compound & system & method & remark & result \\
\hline
N vacancy with added H and F near the interface of Si3N4 on the polar faces of GaN & 1.4 Å into the GaN from interface 1, the Ga face, (0001), of GaN against Si3N4 & r²SCAN & one site in one model; the same calculation in HSE06 missed its lab check & trap energy E$_{T}$ − E$_{V}$ for the +3/+1 transition, with respect to the GaN valence band 1.44 eV \\
Ga vacancy near the Al$_{2}$SiO$_{5}$/GaN(0001) interface & 3.5 Å into the GaN from interface 1, the Ga face, (0001), of GaN against Al2SiO5, at a site bonded to 4 N & r²SCAN & one site in one model; the defect moves or rebonds away from this site; includes a wider rearrangement of the stack; not converged with the cell's size; the same calculation in HSE06 missed its lab check & trap energy E$_{T}$ − E$_{V}$ for the +3/+2 transition, with respect to the GaN valence band 0.94 eV; trap energy E$_{T}$ − E$_{V}$ for the +2/-2 transition, with respect to the GaN valence band 1.36 eV \\
N vacancy plus H close to the interface between Al$_{2}$O$_{3}$ and the (0001) face of GaN & 0.9 Å into the GaN from interface 2, the N face, (000-1), of GaN against Al2O3 & HSE06 & one site in one model; a metastable level; this method missed its lab check & trap energy E$_{T}$ − E$_{V}$ for the +1/0 transition, with respect to the GaN valence band 2.38 eV \\
an N vacancy near the interface of SiO2 on the polar faces of GaN & 0.7 Å into the GaN from interface 2, the N face, (000-1), of GaN against SiO2, at a site bonded to 3 Ga + 1 Si & TASK & one site in one model; a metastable level in HSE06; the defect moves or rebonds away from this site; includes a wider rearrangement of the stack; the same calculation in HSE06 missed its lab check & trap energy E$_{T}$ − E$_{V}$ for the +3/+2 transition, with respect to the GaN valence band 2.00 eV \\